Calculated properties

(0001) LiZn3 surface (P63/mmc, No. 194), 8.7 Å thick layer by PBE => work function Φ 4.11 eV